Simulation summary

harmonic transition-state theory on RPBE//rev-vdW-DF2 run on decomposition of chemisorbed or physisorbed Al(CH3)Cl2 to surface-bound Al(CH3)Cl and Cl on Al/Co-terminated CoAl(110) (remark: the saddle is mainly another motion than the bond's breaking) finished: decadic logarithm of the forward rate coefficient in s⁻¹ at 200 °C = 12.0, decadic logarithm of the forward rate coefficient in s⁻¹ at 300 °C = 12.0, decadic logarithm of the forward rate coefficient in s⁻¹ at 400 °C = 12.1, log10 of the reverse rate constant in s⁻¹ at 300 °C, per site at unit coverages = 9.2, log10 of the reaction probability per gas-surface collision at 300 °C = 0.0
CCSD(T)//PBE0-D3(BJ) run on gas-phase reaction Rh(EtCp)(cod) + H2 → RhH(cod) + EtCpH, cod: 1,5-cyclooctadiene (remark: not checked against measurements) finished: enthalpy of reaction at 298 K = 229.5 kJ mol⁻¹
RPBE run on NbSi2 [P6222], Nb vacancy (remark: the same calculation in r2SCAN missed its lab check on diffusion in compounds; a lower path may exist) finished: basal-plane migration energy = 4.51 eV, basal-plane diffusion activation energy Q, E_f + Em, stoichiometric composition at 300 °C = 6.72 eV, c-axis migration barrier = 4.51 eV, defect formation energy plus migration barrier along the c axis, stoichiometric crystal at 300 °C = 6.72 eV
r²SCAN run on amorphous In-Ga-Zn-O (In:Ga:Zn = 1:3:2), Ga atom (bonded to 4 O; 3.93 Å from the defect) at an O vacancy holding two H (charge +2; as one H on metal and a hydroxyl; the missing O was bonded to 2 Ga and 1 Zn; nearest metals Ga at 1.7 Å, Zn at 1.9 Å, Ga at 2.5 Å, Ga at 3.1 Å and In at 3.5 Å) (remark: not checked against measurements; a learned potential made the glass; without the cell's charged background, about 0.2 eV higher per unit of positive charge; with the core hole its sign may differ) finished: Ga 1s BE shift (initial state only) vs. mean Ga BE of the defect-free film = -0.02 eV, Ga 1s binding energy shift in the initial-state approximation, relative to the same atom without the defect = -0.12 eV
r²SCAN+rVV10//rev-vdW-DF2 run on elementary step CH3CHCH* → CH3CCH* + H* on the Ni-terminated (100) surface of δ-Ni2Si (axes b < a < c) (remark: the same calculation in rev-vdW-DF2 missed its lab check) finished: forward barrier Ea,fwd, referenced to the adsorbed reactant = 1.02 eV
CCSD(T)//PBE0-D3(BJ) run on gas-phase reaction SeMe(NiPr2) → SeMe + NiPr2 (remark: not checked against measurements) finished: bond dissociation enthalpy, ΔH_298 = 197.7 kJ mol⁻¹
LDA run on vacancy-compensated Zn-doped Pca2₁ Hf0.5Zr0.5O2, Zn on 9.38% of cation sites and vacancies on 4.69% of O sites, zero external stress, one Zr15Hf14Zn3O61 SQS supercell, one domain, index 1 for the long axis and 3 for the polar axis, pointing along P relative to fluorite (remark: not checked against measurements; linear only in small strains) finished: C44 = 66 GPa, C55 = 61 GPa, C66 = 88 GPa
HSE run on H_i near the a-Al2O3/a-InGaZnO4 interface, within amorphous InGaZnO4, 6.5 Å off interface 2, attached to 1 O in charge state q = +1, to 2 Zn in charge state q = -1 (remark: one site in one model; shallow levels aren't counted) finished: thermodynamically stable charge state for all Fermi levels in the gap of amorphous InGaZnO4 = 1 e
optB88-vdW//rev-vdW-DF2 run on reaction Ti(CH3CH(CH3)O)(NH3)* → Ti(CH3CH(CH3)O)* + NH3* on N/Ti-terminated TiN(100) (remark: the same calculation in rev-vdW-DF2 missed its lab check) finished: forward barrier Ea,fwd, referenced to the adsorbed reactant = 0.70 eV
transition-state theory on CCSD(T)//PBE0-D3(BJ) run on the gas-phase reaction PCl3 + H2O → PCl2(OH) + HCl (remark: not checked against measurements; the barrier from the reactants' complex may be much higher) finished: log10 of the pseudo-first-order rate constant in s⁻¹ at 100 Pa of co-reactant and 200 °C = -18.0, log10 of the pseudo-first-order rate constant in s⁻¹ at 100 Pa of co-reactant and 300 °C = -14.4, log10 of the pseudo-first-order rate constant in s⁻¹ at 100 Pa of co-reactant and 400 °C = -11.8
ωB97M-V/SMD//B3LYP-D4 run on neutral Ga–As bond hydrolysis in Ga(OH)2(H2O)–AsH2 (GaAs cluster model) in water, no further explicit waters, etchant at 1 mol/L, hydrolysis (remark: this method missed its lab check; no saddle was found, so a constrained structure stands in for it; includes the metal's uptake of water; the metal may hold too few waters) finished: Gibbs free energy change ΔG on going from the separated reactants to the second TS (Ga–As scission) at 25 °C = 75.9 kJ mol⁻¹
CCSD(T)//ωB97X-D3(BJ) run on Au⁻ + S channel of DEA to gaseous AuS (remark: not checked against measurements; includes a large, rough spin-orbit shift) finished: thermodynamic threshold energy at 0 K = 0.38 eV
ωB97M(2)//PBE0-D3(BJ) run on gas-phase reaction AlMe2(OiPr) + H2O → AlMe(OH)(OiPr) + CH4 (remark: not checked against measurements; the reactants first form a complex; the barrier from the reactants' complex may be much higher) finished: enthalpy of activation at 298 K (one step, relative to separated reactants) = -0.9 kJ mol⁻¹
LAK on r²SCAN geometries run on indium gallium oxide (amorphous, 1 In per 1 Ga), O atom (bonded to 2 In and 2 Ga; 3.44 Å from the defect) at interstitial H (charge +1; as a hydroxyl; nearest metals In at 2.6 Å, Ga at 2.8 Å, In at 2.8 Å, Ga at 3.0 Å and Ga at 3.0 Å) (remark: such values missed their lab check; a learned potential made the glass) finished: nuclear quadrupole coupling constant C_Q of ¹⁷O = 3.90 MHz
r²SCAN run on monoclinic (P21/c) Hf0.5Zr0.5O2 with Y on 6.25% of the cation sites and F on 3.12% of the anion sites, stress-free, one quasi-random Hf15Zr15Y2O62F2 cell finished: mean strain-clamped static permittivity, electronic plus ionic = 18.5, smallest principal component of the clamped static dielectric tensor = 15.6, middle eigenvalue of the static dielectric tensor at fixed strain = 19.1, largest principal static relative permittivity ε^S = 20.7
r²SCAN ΔSCF on r²SCAN+rVV10 geometries run on low-cristobalite SiO2 (101) facet terminated by single silanols at 4.9/nm², C atom (in C10H11HfO; bonded to H, 2 C and Hf; one of 10 alike) of the adsorbed product of the step O-Hf(C5H5)2Cl* + H2O → O-Hf(C5H5)2(OH)* + HCl (earlier: HfCp2Cl2 binds at O-H and loses Cl as HCl), θ = 0.61 nm⁻² (remark: not checked against measurements; the product may have lower forms) finished: core-level C 1s binding-energy shift (relative to C bonded to H, 2 C and Hf in gaseous HfCp2Cl2) = -0.23 eV, initial-state part of the C 1s shift (relative to C bonded to H, 2 C and Hf in gaseous HfCp2Cl2) = 0.34 eV, final-state (screening) part of the C 1s shift (relative to C bonded to H, 2 C and Hf in gaseous HfCp2Cl2) = -0.57 eV